Computed values

## α-quartz SiO2, Mg_Si-H_i complex, net spin 1 μB at charge +2 and 0 μB at charge +1
HISS results
remark: it has rearranged away from the named sites; the same atoms are lower as another defect; this method missed its lab check
trap level Et − Ev (2+/+): 1.06 eV
trap depth Ec − Et (2+/+): 7.91 eV

## BH3 over a complete fcc-hollow H adlayer on Ru(0001), coverage 0.99 per nm², intact
r²SCAN+rVV10 results
remark: a bond of the surface opens
total Bader charge summed over the adsorbate atoms, net of nuclear charge: 0.16 e
work function change upon adsorption: -0.28 eV

## bare, unpassivated amorphous InGaZnO4, W atom (bonded to 6 C, and to Ga of the surface) of intact adsorbed W(CO)6, coverage 0.86 per nm²
HSE06 ΔSCF on r²SCAN+rVV10 geometries results
remark: its lab check passed, but had no case like this; one small patch, and a learned potential made the glass; its calibration, in a metal, may not carry over; a bond of the surface opens; less sure for a transition metal in a compound
W 4f7/2 BE (vs. E_vac of the adsorbate-free surface, one-point calibration to experiment): 38.13 eV

## amorphous In-Ga-Zn oxide (In:Ga:Zn = 1:3:2), O atom (bonded to 1 In and 3 Zn at 1.96 to 2.11 Å), defect-free, quenched sample 3
LAK on r²SCAN geometries results
remark: such values missed their lab check; a learned potential made the glass; the sign means little, as η is near 1
¹⁷O C_Q: 1.91 MHz

## wurtzite InN (P6_3mc), Cr_In
DD-RSH-CAM results
remark: a further charge may be stable; this method missed its lab check
highest thermodynamically stable charge state: 1 e
lower limit of the stable charge states: 0.00 e

## gaseous Mo(OH), name: hydroxomolybdenum
ωB97M-V//ωB97X-D3(BJ) results
spin multiplicity of the ground state: 6

## gas-phase reaction Zr(N(CH3)2)4 + cyclo[OSiH2OSiH2] → Zr(OSiH2OSiH2N(CH3)2)(N(CH3)2)3, second reactant: a molecular model of a siloxane ring of two Si; surface modeled: silica
PW6B95-D3(BJ)//ωB97X-D3(BJ) results
remark: not checked against measurements
H(TS) − ΣH(isolated starting reactants) at 298 K for step 2 of 2 on the singlet path: -129.0 kJ/mol

## a single Mo adatom on Cu(100)
DFT-PBEsol results
remark: the same calculation in r2SCAN+rVV10 missed its lab check on metal adatoms
adsorption energy relative to the free atom (negative = bound): -3.159 eV

## monoclinic ZrO2 (P2_1/c), Si_Zr, charge -1, spin 1/2, about C1 symmetry, nucleus: O with 3 Zr at 2.08 to 2.18 Å, 2.69 Å from the atom with the most spin
DD-PBE0 on HSE06 geometries results
a_iso(¹⁷O): -25.0 MHz
¹⁷O dipolar hyperfine coupling T (A∥ = a_iso + 2T): -3.45 MHz
¹⁷O quadrupole coupling constant: 0.86 MHz
atomic spin population (Voronoi partitioning): 0.038 electrons

## indium gallium oxide (amorphous, 1 In per 1 Ga), In atom (bonded to 5 O; to 4 O without the defect; 3.31 Å from the defect) at an O vacancy (charge +2; the missing O was bonded to 3 In and 1 Ga; nearest metals Ga at 2.0 Å, In at 2.3 Å, In at 2.5 Å, In at 2.7 Å and In at 3.3 Å)
LAK on r²SCAN geometries results
remark: such values missed their lab check, which had only other elements; a learned potential made the glass
¹¹⁵In NQCC (C_Q): 258 MHz

## the reactant complex of the gas-phase ligand exchange RhF6 + Al(CH3)2Cl → RhClF5 + Al(CH3)2F, quartet
ωB97M-V//ωB97X-D3(BJ) results
remark: not checked against measurements
H(298 K) − ΣH(free reactants, 298 K): -372.7 kJ/mol

## clean GaN(10-10), band of the Ga-O stretch of OH bonded to Ga (one mode per cell) at the reacting site after the step H2O(g) → OH* + H* (at two bonded surface atoms (bare Ga and bare N)), 1.3 nm² cell
DFT-PBEsol results
remark: the product may have lower forms
average length of the stretching bonds: 1.803 angstrom

## monoclinic (P21/c) HfO2 with Al on 12.5% of the cation sites and compensating vacancies on 3.12% of the O sites, with the dopants filling adjacent cation planes in turn, normal to the polar phase's a axis, stress-free, Hf28Al4O62 cell
r²SCAN+rVV10 results
average Bader charge of Al: 2.59 e
average Bader charge of Hf: 2.72 e
average Bader charge of O: -1.39 e

## ZnTe (F-43m), interstitial Cu, with the pure elements as reservoirs
DFT-HSE06 results
remark: a lower state may be missing; the guest may have taken a host atom's site; not checked against measurements
formation energy in the -1 charge state with the Fermi level at the valence band maximum: 4.04 eV

## La5Ni6In11 (Cmmm), r2SCAN structure, axes c < a < b
DFT-PBEsol results
average Fermi velocity: 3.29 ×10⁵ m/s

## a vacancy of Se beside a vacancy of Se in the same plane in free-standing monolayer 2H-WSe2
r²SCAN+rVV10 results
remark: such values missed their lab check
trap level Et − Ev (0/-): 1.35 eV
trap depth Ec − Et (0/-): 0.36 eV
ε(0/-1) vs. vacuum: -4.00 eV
trap level Et − Ev (-/2-): 2.16 eV
trap depth Ec − Et (-/2-): -0.45 eV
ε(-1/-2) vs. vacuum: -3.19 eV

## Pca2₁ HfO2, (111) film at -3% biaxial strain, uniform polarization reversal with oxygen crossing the cation planes, through Pbcm
HSE06 on r²SCAN+rVV10 geometries results
calculated band gap Eg (at the transition state): 6.07 eV

## Cu(CH3N(CH3)CH2C(CH3)O)(dmap) adsorbed on Al-terminated θ-CuAl2(001), dmap: 1-dimethylamino-2-propoxide
RPBE//rev-vdW-DF2 results
remark: the same calculation in rev-vdW-DF2 missed its lab check; a bond is so stretched that an adsorbate may be little more than its pieces; some starts fell apart, so it may be short-lived
ΔEf (vs. Cu(s), CH4(g), H2O(g), NH3(g), H2(g)): 10.85 eV

## SiF(SH)⁺ → SH⁺ + SiF (gas phase)
ωB97M-V//ωB97X-D3(BJ) results
remark: not checked against measurements
fragmentation energy at 0 K: 4.78 eV

## bare TiN(100), F atom (bonded to C) of intact adsorbed CF3COOH, coverage 0.86 per nm²
r²SCAN ΔSCF on r²SCAN+rVV10 geometries results
remark: not checked against measurements; at best metastable, as a reacted form is lower
initial-state F 1s chemical shift referenced to C-bonded F in the free CF3COOH molecule, after adding the surface's pre-adsorption work function: -0.36 eV

## gas-phase ion-pair formation e⁻ + Nb(O)Me → NbO⁺ + CH3⁻ + e⁻
B2GP-PLYP-D3(BJ)//ωB97X-D3(BJ) results
remark: not checked against measurements
thermochemical onset at 0 K: 9.72 eV

## NbSi2 (amorphous), melt-quenched
r²SCAN on PBEsol geometries results
remark: a learned potential made the glass
approx. PDOS_Nb(EF)/ΣPDOS(EF): 81 %
approx. PDOS_Si(EF)/ΣPDOS(EF): 19 %

## formation of MoH(O)(OH)Cl2 from MoO2Cl2 and H2 via gas-phase addition
ωB97M-V//ωB97X-D3(BJ) results
remark: not checked against measurements
ΔH of reaction at 298 K: 53.6 kJ/mol
reaction free energy ΔG at 100 °C and 1 bar: 94.6 kJ/mol
reaction free energy ΔG at 200 °C and 1 bar: 105.8 kJ/mol
reaction free energy ΔG at 300 °C and 1 bar: 117.1 kJ/mol
reaction free energy ΔG at 400 °C and 1 bar: 128.3 kJ/mol

## the reaction CHCHCHCCH* → CHCHCH* + CHC* on Al-terminated RuAl(100)
RPBE//rev-vdW-DF2 results
remark: not checked against measurements
reaction energy at infinite separation of the adsorbed species: 0.44 eV